Calculated properties

Task: estimate the LDA result for Ca2ZnGa7 (P-4m2).
Answer: density of states N(E) averaged over approximately E$_{F}$ ± 0.4 eV 0.247 states/eV per atom

Q: What does r²SCAN give for Hf at the Ti position (site 1 of 2) in monoclinic Ti$_{3}$NbO$_{8}$ (C2/m) (1 out of 12)?
A: The density of states N(E) averaged over approximately E$_{F}$ ± 0.4 eV is 0.477 states/eV per atom.

Task: estimate the r²SCAN result for the neutral In self-interstitial in triclinic In$_{7}$Rh$_{4}$Y$_{3}$ (P-1) (28-atom supercell, referenced to the pure elements).
Answer: formation enthalpy 1.08 eV

Task: estimate the r²SCAN result for Ir at the Co position (site 2 of 2) in tetragonal NiCo$_{4}$Si$_{10}$ (I4/mmm) (Ir doping level: 6.25%).
Answer: unit-cell edge length a 3.773 Å, unit cell dimension c 26.76 Å, average distance from the dopant site to its 8 nearest neighbors 2.427 Å and volume change per atom 1.053 %

Q: What does LDA give for Sc2CoAl3 (P63/mmc) (remark: doubtful: it includes the strain energy of another functional's geometry)?
A: The E$_{form}$ is -0.57 eV/atom.

Q: What does GGA-PBEsol give for a neutral Te vacancy defect (site 3 of 4) in rhombohedral ordered Cd$_{0.25}$Hg$_{0.75}$Te (R3m) (32-atom supercell, referenced to the pure elements) (remark: doubtful)?
A: The formation enthalpy is 1.90 eV.

Task: estimate the r²SCAN result for TaRh2Ni (I4/mmm).
Answer: E$_{form}$ -0.45 eV/atom

Task: estimate the GGA-PBEsol result for a (110)-oriented film of FeLiCs$_{2}$Cl$_{6}$ (≈14-Å-thick layer) (remark: not the ground state).
Answer: EA 5.87 eV